Calculated properties

We ran r2SCAN+rVV10 on a shorted capacitor of tetragonal (P4mm) BaTiO3 (001) between RuO2-ended SrRuO3(001) electrodes (25 cation planes thick, ending in BaO, cubic perovskite SrRuO3 strained to fit the film, abrupt single-domain model, planes counted from the interface that the polarization points away from) (remark: not checked against measurements) and found that its out-of-plane polar off-centering of cations relative to anions in cation plane 19 is 0.09 angstrom, its out-of-plane polar off-centering of cations relative to anions in cation plane 20 is 0.11 angstrom, its out-of-plane polar off-centering of cations relative to anions in cation plane 21 is 0.09 angstrom, its out-of-plane polar off-centering of cations relative to anions in cation plane 22 is 0.11 angstrom, its out-of-plane polar off-centering of cations relative to anions in cation plane 23 is 0.09 angstrom and its out-of-plane polar off-centering of cations relative to anions in cation plane 24 is 0.09 angstrom.
When tetragonal-phase (P4mm) PbTiO3(001) with RuO2-terminated SrRuO3(001) top and bottom contacts shorted together (25 cation planes thick, ending in PbO, cubic perovskite SrRuO3 strained to fit the film, abrupt single-domain model, planes counted from the interface that the polarization points away from) is calculated with r2SCAN+rVV10 (remark: not checked against measurements), the out-of-plane polar off-centering of cations relative to anions in cation plane 19 is 0.37 angstrom, the out-of-plane polar off-centering of cations relative to anions in cation plane 20 is 0.28 angstrom, the out-of-plane polar off-centering of cations relative to anions in cation plane 21 is 0.37 angstrom, the out-of-plane polar off-centering of cations relative to anions in cation plane 22 is 0.28 angstrom, the out-of-plane polar off-centering of cations relative to anions in cation plane 23 is 0.36 angstrom and the out-of-plane polar off-centering of cations relative to anions in cation plane 24 is 0.27 angstrom.